DFT results

tetragonal LaMg2Ag3 (No. 123) by DFT-r2SCAN => n(La 5d) per atom summed over filled states 2.5, occupied La 5d band centre relative to EF -1.56 eV, n(La 4f) per atom summed over filled states 0.2, occupied La 4f band centre relative to EF -1.30 eV, n(Ag 4d) per atom summed over filled states 9.8, occupied Ag 4d band centre relative to EF -5.20 eV
orthorhombic Pd3CuAu2 (No. 65) by DFT-r2SCAN => n(Pd 4d) per atom summed over filled states 9.4, occupied Pd 4d band centre relative to EF -2.19 eV, n(Cu 3d) per atom summed over filled states 9.8, occupied Cu 3d band centre relative to EF -1.97 eV, n(Au 5d) per atom summed over filled states 9.7, occupied Au 5d band centre relative to EF -4.12 eV
orthorhombic Ba5Sr2Zn (No. 55) by DFT-r2SCAN => n(Ba 5p) per atom summed over filled states 6.0, occupied Ba 5p band centre relative to EF -14.66 eV, n(Zn 3d) per atom summed over filled states 10, occupied Zn 3d band centre relative to EF -7.12 eV
hexagonal Sc3Zr3MnAs2 (No. 189) by DFT-r2SCAN => n(As 4s) per atom summed over filled states 1.5, occupied As 4s band centre relative to EF -11.60 eV, n(As 4p) per atom summed over filled states 3.9, occupied As 4p band centre relative to EF -3.74 eV
orthorhombic C3H7CdNO6 (No. 33) by r2SCAN+rVV10 => n(N 2p) per atom summed over filled states 4.2, DOS-weighted average of E − E_VBM over occupied N 2p states -6.90 eV, n(H 1s) per atom summed over filled states 0.6, DOS-weighted average of E − E_VBM over occupied H 1s states -6.21 eV, n(Cd 4d) per atom summed over filled states 10, DOS-weighted average of E − E_VBM over occupied Cd 4d states -5.66 eV
triclinic C14H20MnN2O14 (No. 2) by r2SCAN+U+rVV10 => n(C 2p) per atom summed over filled states 2.6, DOS-weighted average of E − E_VBM over occupied C 2p states -5.46 eV, n(O 2p) per atom summed over filled states 4.8, DOS-weighted average of E − E_VBM over occupied O 2p states -4.51 eV
trigonal Ba3YFe2O9 (No. 156) by r2SCAN+U => n(Ba 5p) per atom summed over filled states 5.9, DOS-weighted average of E − E_VBM over occupied Ba 5p states -11.38 eV, n(Y 4d) per atom summed over filled states 1.4, DOS-weighted average of E − E_VBM over occupied Y 4d states -3.25 eV, n(Fe 3d) per atom summed over filled states 5.6, DOS-weighted average of E − E_VBM over occupied Fe 3d states -5.85 eV
Ga2ZrI6 (R-3) by r2SCAN+rVV10 => n(Ga 4s) per atom summed over filled states 1.9, DOS-weighted average of E − E_VBM over occupied Ga 4s states -3.81 eV, n(Ga 4p) per atom summed over filled states 1.2, n(Zr 4d) per atom summed over filled states 2.7, n(I 5p) per atom summed over filled states 5.2, DOS-weighted average of E − E_VBM over occupied I 5p states -2.71 eV
Cs3Ag2PuBr9 (P-3m1) by r2SCAN+U => n(Cs 5p) per atom summed over filled states 6.0, occupied Cs 5p band centre relative to EF -7.64 eV, n(Ag 4d) per atom summed over filled states 9.8, occupied Ag 4d band centre relative to EF -2.90 eV, n(Pu 6d) per atom summed over filled states 2.1, n(Pu 5f) per atom summed over filled states 5.1
Li2Cu2PuS4 (C2/m) by DFT-r2SCAN => n(Cu 3d) per atom summed over filled states 9.7, DOS-weighted average of E − E_VBM over occupied Cu 3d states -2.18 eV, n(Pu 6d) per atom summed over filled states 2.5, n(Pu 5f) per atom summed over filled states 5.1, DOS-weighted average of E − E_VBM over occupied Pu 5f states -1.42 eV, n(S 3p) per atom summed over filled states 4.8
sodalite-type Li4Be3(AsO4)3Cl by DFT-r2SCAN => n(As 4s) per atom summed over filled states 0.6, DOS-weighted average of E − E_VBM over occupied As 4s states -8.05 eV, n(As 4p) per atom summed over filled states 1.2, DOS-weighted average of E − E_VBM over occupied As 4p states -4.38 eV, n(O 2p) per atom summed over filled states 5.0, DOS-weighted average of E − E_VBM over occupied O 2p states -2.01 eV
hexagonal TbCo6Ge6 (No. 191) by DFT-r2SCAN => n(Tb 5d) per atom summed over filled states 2.6, occupied Tb 5d band centre relative to EF -3.94 eV, n(Co 3d) per atom summed over filled states 8.0, occupied Co 3d band centre relative to EF -1.94 eV, n(Ge 4s) per atom summed over filled states 1.4, occupied Ge 4s band centre relative to EF -9.30 eV
monoclinic C8H20I4N2Pb (No. 14) by r2SCAN+rVV10 => n(N 2p) per atom summed over filled states 3.6, DOS-weighted average of E − E_VBM over occupied N 2p states -8.64 eV, n(H 1s) per atom summed over filled states 0.6, DOS-weighted average of E − E_VBM over occupied H 1s states -6.00 eV, n(Pb 6s) per atom summed over filled states 2.0, DOS-weighted average of E − E_VBM over occupied Pb 6s states -6.92 eV
cubic SnV4Te8 (No. 216) by r2SCAN+rVV10 => n(Sn 5s) per atom summed over filled states 1.5, occupied Sn 5s band centre relative to EF -8.20 eV, n(Sn 5p) per atom summed over filled states 2.3, n(V 3d) per atom summed over filled states 3.8, occupied V 3d band centre relative to EF -1.55 eV, n(Te 5s) per atom summed over filled states 1.8
triclinic BaSrBiSbO6 (No. 2) by DFT-r2SCAN => n(Sb 5s) per atom summed over filled states 0.7, DOS-weighted average of E − E_VBM over occupied Sb 5s states -8.37 eV, n(Sb 5p) per atom summed over filled states 1.1, DOS-weighted average of E − E_VBM over occupied Sb 5p states -5.02 eV, n(O 2p) per atom summed over filled states 5.2, DOS-weighted average of E − E_VBM over occupied O 2p states -2.75 eV
monoclinic Y3PtGe3 (No. 12) by DFT-r2SCAN => n(Ge 4p) per atom summed over filled states 3.0, occupied Ge 4p band centre relative to EF -2.92 eV
Cs3TaCl7 (P4/mbm) by r2SCAN+rVV10 => n(Cs 5p) per atom summed over filled states 6.0, DOS-weighted average of E − E_VBM over occupied Cs 5p states -8.78 eV, n(Ta 5d) per atom summed over filled states 3.4, n(Cl 3p) per atom summed over filled states 5.5, DOS-weighted average of E − E_VBM over occupied Cl 3p states -4.22 eV
ZnSn(SO4)2 (R-3) by DFT-r2SCAN => n(Zn 3d) per atom summed over filled states 10, DOS-weighted average of E − E_VBM over occupied Zn 3d states -3.76 eV, n(Sn 5s) per atom summed over filled states 2.0, DOS-weighted average of E − E_VBM over occupied Sn 5s states -3.36 eV, n(Sn 5p) per atom summed over filled states 0.8, DOS-weighted average of E − E_VBM over occupied Sn 5p states -3.67 eV
monoclinic C13H23ClO (No. 4) by r2SCAN+rVV10 => n(Cl 3p) per atom summed over filled states 5.2, DOS-weighted average of E − E_VBM over occupied Cl 3p states -2.32 eV
orthorhombic Sc2IrGa6 (No. 65) by DFT-r2SCAN => n(Ga 4p) per atom summed over filled states 2.2, occupied Ga 4p band centre relative to EF -3.77 eV
monoclinic MgPd4Ga2 (No. 9) by DFT-r2SCAN => n(Pd 4d) per atom summed over filled states 9.4, occupied Pd 4d band centre relative to EF -3.16 eV, n(Ga 4s) per atom summed over filled states 1.2, occupied Ga 4s band centre relative to EF -7.08 eV, n(Ga 4p) per atom summed over filled states 2.2, occupied Ga 4p band centre relative to EF -3.69 eV
Sr5Nb5O17 (Pnnm) by DFT-r2SCAN => n(Nb 4d) per atom summed over filled states 2.6, occupied Nb 4d band centre relative to EF -6.65 eV, n(O 2p) per atom summed over filled states 5.0, occupied O 2p band centre relative to EF -5.40 eV
triclinic C12H12BN8O4PbRe (No. 2) by r2SCAN+rVV10 => n(N 2p) per atom summed over filled states 3.6, DOS-weighted average of E − E_VBM over occupied N 2p states -4.88 eV, n(H 1s) per atom summed over filled states 0.7, DOS-weighted average of E − E_VBM over occupied H 1s states -6.62 eV
tetragonal MgIr4Sn6 (No. 121) by DFT-r2SCAN => n(Ir 5d) per atom summed over filled states 8.2, occupied Ir 5d band centre relative to EF -3.31 eV, n(Sn 5s) per atom summed over filled states 1.4, occupied Sn 5s band centre relative to EF -8.17 eV, n(Sn 5p) per atom summed over filled states 2.6, occupied Sn 5p band centre relative to EF -3.99 eV